{"formula": "Rh5PtNi4", "sg": "No. 156", "case": "-3.6% uniaxial strain along [0001]", "xc": "HSE12", "calculated band gap [eV]": 0.0}
{"formula": "YInRu2O7", "sg": "Imma", "xc": "hybrid DFT (HSE06)", "remark": "not the ground state", "energy of formation [eV per atom]": -1.8}
{"formula": "Hf2Zr4FeSn2", "sg": "Amm2", "xc": "hybrid DFT (HSE06)", "volume [Å³ per atom]": 21}
{"formula": "C13H10N4O5", "sg": "No. 5", "case": "+1.5% biaxial strain in the (010) plane", "xc": "r²SCAN+D3(BJ)", "calculated smallest direct gap [eV]": 2.142}
{"formula": "Zn6SSe2Te3", "sg": "No. 38", "xc": "Stillinger-Weber (force field)", "bulk modulus [GPa]": 80}
{"formula": "C8H10", "sg": "No. 14", "case": "at 1 GPa", "xc": "rVV10", "calculated band gap [eV]": 4.0}
{"formula": "NbGa12", "sg": "No. 204", "xc": "PET-OMat-S (machine-learned potential)", "lowest optical phonon at the zone centre (negative if imaginary) [cm⁻¹]": 51.85}
{"formula": "Ba2LaBiO6", "sg": "No. 148", "xc": "DFT (PBEsol)", "density [g/cm³]": 7.119, "mean distance to the nearest neighbour [Å]": 2.255, "lattice constant a [Å]": 6.234, "lattice constant c [Å]": 14.94, "mean distance from the Ba site to its 6 nearest neighbours [Å]": 2.847}
{"formula": "Ba3Ga2O6", "sg": "No. 139", "case": "at 5 GPa", "xc": "hybrid DFT (HSE06)", "calculated band gap [eV]": 2.6}
{"formula": "ScPt2Sn", "sg": "Cmcm", "case": "on the lattice of ScPt2Ge", "xc": "DFT (r2SCAN)", "density of states within about 0.2 eV of the Fermi level [states/eV per atom]": 0.238}
{"formula": "GdPdAl", "sg": "No. 62", "xc": "DFT (PBEsol)", "remark": "without LO-TO splitting", "top optical phonon [cm⁻¹]": 280}
{"formula": "Ca2CoNi3", "sg": "No. 12", "case": "+2.4% uniaxial strain along [010]", "xc": "DFT (PBEsol)", "volume [Å³ per atom]": 15}
{"formula": "ordered SrRhGe0.5Si0.5", "sg": "No. 99", "case": "-1% biaxial strain in the (001) plane", "xc": "DFT (r2SCAN)", "lattice constant a [Å]": 4.068, "lattice constant c [Å]": 9.052, "density [g/cm³]": 5.342, "mean distance to the nearest neighbour [Å]": 2.665, "shortest distance from Rh to its first shell of neighbours [Å]": 2.356, "longest distance from Rh to its first shell of neighbours [Å]": 2.455}
{"formula": "Sc3Li4Si4", "sg": "No. 71", "xc": "DFT (r2SCAN)", "calculated band gap [eV]": 0.0}
{"formula": "Mn2Rh3Bi", "sg": "No. 164", "xc": "TM", "volume [Å³ per atom]": 15}
{"formula": "TaPt3", "sg": "Pm-3m", "case": "-2% biaxial strain in the (110) plane", "xc": "optB88-vdW", "density of states within about 0.2 eV of the Fermi level [states/eV per atom]": 1.136, "mean Fermi velocity [10⁵ m/s]": 2.579}